MACE-MPA-0 (machine-learned potential) predicts that the (110) surface of TaMn2Al (Fm-3m) (6.3 Å film) has a surface energy γ of 2.34 J/m².
DFT (PBE) predicts that ordered YSc0.5Al1.5N3 (No. 12) has an average volume per atom of 11.1 Å^3/atom.
DFT (PBEsol) gives the (100) surface of SrFe2O3 (Cmmm) (5.8 Å film) a N(E) within ~0.2 eV of E_F of 0.600 states/eV per atom, a spin polarisation near the Fermi level of -91.95 % and a maximum local spin moment of 3.020 μ_B.
DFT (PBEsol) gives HfRu (R-3m) a N(E) within ~0.4 eV of E_F of 0.260 states/eV per atom, an intraband plasma frequency ω_p (isotropic average) of 4.527 eV, a free-carrier plasma energy in the ab plane of 4.537 eV, a free-carrier plasma energy in the c direction of 4.508 eV, a direction-averaged ρλ of 19.75 10⁻¹⁶ Ω m² and an ab-plane ρ × λ of 19.64 10⁻¹⁶ Ω m².
DFT (PBE) gives a (11-20)-oriented ordered Hg0.5Cd0.5Se0.5Te0.5 surface (No. 160) (4.6 Å thick layer) a calculated direct band gap of 1.577 eV.
DFT (PBE) gives CaF2-type NiSi2 an E_form of -0.35 eV per atom. When it is measured, the formation enthalpy is -94.2 kJ/mol (298 K).
DFT (PBEsol) gives Fe substituting for W in TaW (Cmmm) (12.5% Fe) a N(E) within ~0.4 eV of E_F of 0.655 states/eV per atom.
r2SCAN+rVV10 gives L12 Ag3Au (No. 221) a N(E) within ~0.4 eV of E_F of 0.259 states/eV per atom, a VRH shear modulus G of 33.53 GPa, a Young's modulus E in the Hill approximation of 92.42 GPa and a mixing energy relative to Ag and Au in the Fm-3m structure of -57.07 meV atom⁻¹.